Simulation summary

crystal; symmetry; system; method; remark; result; experimental value
tetragonal MoCr₇; #139; (001) in-plane biaxial strain of +1%; r2SCAN; -; out-of-plane strain normal to (001) -0.558 %; -
monoclinic Cs₂AcLaS₃O; #6; -; PBEsol; -; E_form -2.05 eV per atom; -
tetragonal ZrTiCl₄F₂; #139; -; PBEsol; -; net spin moment 0.22 μB per atom; -
cubic LaPt₄Pd; #216; -; PBEsol; without LO-TO splitting; highest Γ-point phonon frequency 242 1/cm; -
monoclinic Ba₂Bi₂O₂S₃; #12; -; SevenNet-0 (machine-learned potential); -; mean atomic volume 26.3 Å^3/atom; -
tetragonal MgCu₂Ga; #123; -; r²SCAN-L; -; mean atomic volume 14.1 Å^3/atom; -
cubic ScCu₄Al; #216; -; WC; -; "Poisson's ratio (Voigt–Reuss–Hill average) 0.287; vL (polycrystal) 5.946 km/s; aggregate shear-wave velocity VS 3.250 km/s; θD from the mean sound velocity 453.2 K"; -
zinc-blende AlP; #216; (110) in-plane biaxial strain of +0.5%; r²SCANh; -; mean atomic volume 20.5 Å^3/atom; -
tetragonal RhAg₄; #87; +2.4% uniaxial deformation along [001], cell otherwise fixed; MS0; -; "density of electronic states g(E) within roughly 0.2 eV on either side of the Fermi level 0.501 states/eV per atom; strain energy 4.590 meV/atom; tension-positive uniaxial stress 3.788 GPa"; -
orthorhombic WMoIrCo; #47; -; HISS; -; mean atomic volume 13.6 Å^3/atom; -
cubic ZrNiCuIn; #216; -; PET-OMat-S (machine-learned potential); -; E_form -0.35 eV per atom; -
Ta3W6NbCo2; Immm; -; LDA; -; "density of electronic states g(E) within roughly 0.4 eV on either side of the Fermi level 0.871 states/eV per atom; spin polarization ratio near the Fermi energy -1.94 %; maximum local spin moment 0.871 μB"; -
A15 Nb₃Os; -; -; MS2; -; density of electronic states g(E) within roughly 0.2 eV on either side of the Fermi level 0.629 states/eV per atom; -
orthorhombic Ti₃Rh₂NiGaAl₂; #38; -; r2SCAN; -; calculated energy band gap 0.00 eV; -
rhombohedral Cs₃Li₃Bi₂; #166; -; PBEsol; without LO-TO splitting; highest Γ-point phonon frequency 416 1/cm; -
orthorhombic SnSi₃O₈; #71; -; PET-OMat-S (machine-learned potential); -; mean atomic volume 9.2 Å^3/atom; -
YNiAl2; Cmcm; -; r2SCAN; -; mean atomic volume 17.7 Å^3/atom; -
orthorhombic Ir₂PdPtO₈; #71; -; MACE-MPA-0 (machine-learned potential); -; E_form -0.76 eV per atom; -
Hf3S5Te; P3m1; -; revTPSS; doubtful: it includes the strain energy of another functional's geometry; E_form -1.46 eV per atom; -
hexagonal YCu₂Al₃; #191; -; r2SCAN; -; "phonon-limited in-plane resistivity ρab at room temperature 14.66 uOhm cm; ρc (phonon-limited, 300 K) 13.96 uOhm cm; dimensionless electron–phonon coupling λel-ph 0.269; electronic mean free path at room temperature 14.14 nm"; -
cubic V₆RhGa; #200; -; r2SCAN; -; E_form -0.31 eV per atom; -
BaCuSn; P-6m2; -; PBEsol; -; "density of electronic states g(E) within roughly 0.2 eV on either side of the Fermi level 0.846 states/eV per atom; average vF 3.627 10⁵ m/s; VRH shear modulus G 15.12 GPa; polycrystalline Young's modulus (Hill) 40.82 GPa; C11 72.60 GPa; C12 52.41 GPa"; -
ZnIn2Se4; P-42m; -2% biaxial strain in the (001) plane; HSE06; -; "calculated direct band gap 1.884 eV; strain energy 3.896 meV/atom; mean in-plane normal stress in the tension-positive convention -1.168 GPa"; unstrained ZnIn2Se4 (phase not stated): smallest direct gap 2.0 eV
AlB2-type YB₂; -; -; HSE06; doubtful: it includes the strain energy of another functional's geometry; E_form -0.63 eV per atom; -
cubic Y₆InSnC₂; #225; at the lattice parameters of Y₆SnGeC₂; PBEsol; -; density of electronic states g(E) within roughly 0.2 eV on either side of the Fermi level 0.300 states/eV per atom; -
tetragonal CuTlTe₂; #122; -; PET-MAD-S 1.6 (machine-learned potential); -; "C44 26.84 GPa; Poisson's ratio (Voigt–Reuss–Hill average) 0.323; vL (polycrystal) 3.173 km/s; aggregate shear-wave velocity VS 1.622 km/s; θD from the mean sound velocity 171.6 K"; -
tetragonal Hf₂AgCu; #123; -; HSE06; -; "density of electronic states g(E) within roughly 0.2 eV on either side of the Fermi level 0.842 states/eV per atom; average vF 4.495 10⁵ m/s"; -
BaCaAu4Si4; Cmmm; -; LDA; -; mean atomic volume 19.3 Å^3/atom; -
monoclinic ZrTiV₁₀; #12; -; r2SCAN; -; density of electronic states g(E) within roughly 0.4 eV on either side of the Fermi level 1.573 states/eV per atom; -
monoclinic Li₄BaSr₃P₄; #12; -; PET-OMAD-S (machine-learned potential); -; compression modulus 43 GPa; -
BaV2O6; Pbam; -; HSE06; -; mean atomic volume 13.3 Å^3/atom; -
rhombohedral AlZn₃; #166; -; r2SCAN; -; "lattice parameter a 5.583 Å; lattice constant c 6.611 Å; theoretical density 6.229 g/cm^3; mean distance to the closest neighbouring atom 2.730 Å; shortest Zn–X distance (X in the first shell) 2.730 Å; largest Zn–ligand distance in the first coordination shell 2.791 Å"; -